1. Zr2TcIr (Fm-3m): r2SCAN mass per unit volume 11.14 g/cm^3, energy relative to the most stable decomposition products -65 meV atom⁻¹, cohesion energy 6.99 eV/atom, N(E_F) 0.22 per eV per atom
2. AcBiI (Cmcm): vdW-DF3-opt2 mass per unit volume 8.08 g/cm^3, N(E_F) 0.14 per eV per atom
3. La3Lu4Pd2Ag3 (P4/mmm): r2SCAN mass per unit volume 9.37 g/cm^3, energy relative to the most stable decomposition products 20 meV atom⁻¹, cohesion energy 4.27 eV/atom, N(E_F) 0.76 per eV per atom
4. AgGa3As2Se2 (P-4m2): r2SCAN+rVV10 mass per unit volume 5.51 g/cm^3, energy relative to the most stable decomposition products 18 meV atom⁻¹, cohesion energy 3.43 eV/atom